First-principles data

Task: estimate the r²SCAN+D3(BJ)+SOC result for the (100) surface plane of α-Na2UO4 (film 14.2 angstroms in thickness).
Answer: E_vac − E_CBM 4.1 eV

Task: estimate the r²SCAN+D3(BJ) result for SbAsSe4 in Cm.
Answer: CBM effective mass 0.30 m₀

Q: What does PBEsol give for Li4ScIn3Te8 in C2/m?
A: The volume per atom is 26 A^3/atom.

Q: What does r²SCAN+D3(BJ) give for a neutral missing zirconium atom (VZr) (site 1 of 3) in Zr10Si7 in No. 162 (34-atom simulation cell, Si-rich chemical potentials)?
A: The defect formation energy is 2.0 eV.

Task: estimate the HSE12s result for AuBiTe in No. 198.
Answer: density of states within about 0.4 eV of the Fermi energy 0.397 states/eV per atom

Q: What does MACE-MPA-0 (machine-learned potential) give for the (001) surface plane of LaPd4Sn2 in No. 136 (film 4.2 angstroms in thickness)?
A: The specific surface energy is 1.0 J m⁻².

Task: estimate the rVV10 result for In4Se3S in Pm (remark: doubtful: the gap is so narrow that the bands may be crossed or inverted).
Answer: theoretical electronic band gap 0.0 eV

Task: estimate the HSE06 result for a neutral Tl-on-Zr antisite in Tl2PbZrS4 in C2/c (32-atom cell, from the pure elements) (remark: doubtful: it includes the strain energy of another functional's geometry).
Answer: defect formation energy 6.2 eV

Task: estimate the PBEsol result for RuCo2Ni3Al6 in No. 10.
Answer: heat of formation -0.7 eV/atom

Q: What does PBEsol give for Sc5TiIn6 in Immm?
A: The longitudinal wave velocity of the polycrystalline aggregate is 4.686 km s⁻¹, the transverse acoustic velocity vT in polycrystalline form is 2.697 km s⁻¹ and the ΘD (elastic) is 323.0 K.

Task: estimate the r2SCAN result for the (100) surface plane of Ti2NiP in No. 11 (film 9.1 angstroms in thickness).
Answer: work function Φ 4.3 eV

Task: estimate the SCAN+rVV10 result for a neutral missing tin atom (VSn) in AgSn4 in No. 12 (30-atom simulation cell, Sn-rich chemical potentials) (remark: doubtful: it includes the strain energy of another functional's geometry).
Answer: defect formation energy 0.3 eV